Computed values

WTe2 (P-6m2), sheet, 2 layers / HSE06 / IP 4.9 eV
monoclinic ZrPt2Se5Te (Cm), 2D slab, 2 layers / HSE06+D3 / cleavage energy 0.3 J/m2
monoclinic AgAuN2O6 (P2) / MACE-MPA-0+D3(BJ) (machine-learned potential) / average volume per atom 14 A^3/atom
trigonal thallium zirconium fluoride (Tl2ZrF6) (P-3m1), indium-on-thallium substitution, 1 in 6 / r2SCAN / ΔE_sub 0.5 eV
tetragonal niobium cobalt gallium antimonide (Nb2Co2GaSb) (I-42d) / r2SCAN / average volume per atom 16 A^3/atom
trigonal cadmium mercury telluride (Cd2HgTe3) (P3m1) / HSE06 / calculated widest DOS gap near the Fermi level EF 0.771 eV / calculated HOMO-LUMO gap 0.771 eV
LiVF6 (C2/m), O substituting for F (site 2 of 2), 2.78% O / HSE06 / calculated HOMO-LUMO gap 3.237 eV / net spin magnetization integrated over the cell 1 μB / largest on-site spin moment 0.881 μB
orthorhombic ZnAlNO (Pca21), (100) slab, 13.7 Å film / HSEsol / calculated smallest valence-to-conduction band gap at the same k-point 3.029 eV
tetragonal TiAuAl intermetallic (I4mm), (110) slab, 8.3 Å film / r²SCAN+rVV10 (remark: doubtful: it includes the strain energy of another functional's geometry) / specific surface energy 1.8 J/m2
tetragonal Ni4AgAl5 intermetallic (P4/mmm), neutral nickel-on-silver antisite defect, 40-atom cell, from the pure elements / r²SCAN+rVV10 / energy of formation -0.7 eV
Au2Sb (P63/mmc), (0001) surface, 12.8 Å film / r2SCAN / specific surface energy 1.1 J/m2
trigonal calcium gold indium germanide (Ca3AuIn3Ge2) (P31m), neutral gold-on-indium antisite defect, 27-atom cell, from the pure elements / AM05 (remark: doubtful: it includes the strain energy of another functional's geometry) / energy of formation -0.1 eV
hexagonal Sc2CoAl3 intermetallic (P63/mmc), (10-10) slab, 9.1 Å film / EV93 / density of states within about 0.2 eV of the Fermi energy 0.687 states/eV per atom
rhombohedral Fe7Pt6 intermetallic (R-3m) / PET-OMat-S (machine-learned potential) / formation energy from the elements -0.1 eV/atom
trigonal cesium potassium cadmium phosphide (CsKCd2P2) (P-3m1) / LDA / calculated HOMO-LUMO gap 0.124 eV
tetragonal Cu2MnSiS4 (I-42m), (100) slab, 10.6 Å film / HISS / total magnetic moment per atom 0.6 μB per atom
Li2BaCaP2 (P-3m1), (11-20) surface, 11.0 Å film / HSE06 / mean distance to the closest neighbouring atom 2.683 Å / vertical distance between the film's topmost and bottommost nuclei 9.259 Å / shortest interatomic distance 2.438 Å
LuCuIn (P31m), Zr substituting for Lu, 1 in 9 / r²SCAN-L / density of states within about 0.4 eV of the Fermi energy 0.397 states/eV per atom
monoclinic PbGe8C (Cm) / GFN1-xTB (tight binding) / average volume per atom 23 A^3/atom
trigonal MgPb2S2Se (P-3m1) / r²SCAN+rVV10 / electron effective mass 0.28 m₀
hexagonal lanthanum palladium arsenide (La2PdAs2) (P63/mmc) / HSE06 / density of states within about 0.4 eV of the Fermi energy 0.150 states/eV per atom
monoclinic Mo4As5P (Cm) / r2SCAN / mean interatomic distance between phosphorus and its 4 nearest neighbouring atoms 2.398 Å / mean interatomic distance between arsenic and its 4 nearest neighbouring atoms 2.503 Å
tetragonal indium tin telluride (InSn3Te4) (P4/mmm), neutral tellurium vacancy (next to 6 Sn), 32-atom cell / HSE06 / density of states within about 0.4 eV of the Fermi energy 0.244 states/eV per atom
rhombohedral BaMnS2O8 (R-3), neutral manganese-on-sulfur antisite defect, 36-atom cell / HSE06 / calculated widest DOS gap near the Fermi level EF 2.215 eV / calculated HOMO-LUMO gap 0.692 eV / net spin magnetization integrated over the cell 16 μB / largest on-site spin moment 4.333 μB